DFT results

1. InTlCa (space group P6_3mc, No. 186): r²SCAN, from the optical spectrum ħω_p (Drude) 2.25 eV
2. B20 BeAu: r²SCAN, from the optical spectrum ħω_p (Drude) 5.30 eV
3. pyrite-type rhodium ditelluride: r²SCAN, from the optical spectrum ħω_p (Drude) 4.01 eV
4. Zr3Sc2S7 (space group C2/m, No. 12), wavelength: 633, thickness: 200: PBEsol, from the optical spectrum ħω_p (Drude) 2.49 eV
5. Pt2Mg2Ca (space group I4/mmm, No. 139): r²SCAN, from the optical spectrum ħω_p (Drude) 5.45 eV
6. NiTiSb (space group F-43m, No. 216): r²SCAN, from the optical spectrum ħω_p (Drude) 3.56 eV
7. SnCuLi (space group F-43m, No. 216), wavelength: 633, thickness: 10: PBEsol, from the optical spectrum ħω_p (Drude) 7.63 eV
8. MgPdAl (space group Pnma), wavelength: 633, thickness: 10: PBE, from the optical spectrum ħω_p (Drude) 5.78 eV
9. Pt3Li5Sb3 (space group P6_3/mmc, No. 194): r²SCAN, from the optical spectrum ħω_p (Drude) 5.02 eV
10. Al4YB (space group P6/mmm, No. 191), wavelength: 250, thickness: 10: PBE, from the optical spectrum ħω_p (Drude) 4.36 eV
11. In2Cu (space group Fm-3m, No. 225), wavelength: 633, thickness: 10: r²SCAN, from the optical spectrum ħω_p (Drude) 8.51 eV
12. MoCrB (space group Fmmm), wavelength: 250, thickness: 10: PBEsol, from the optical spectrum ħω_p (Drude) 4.81 eV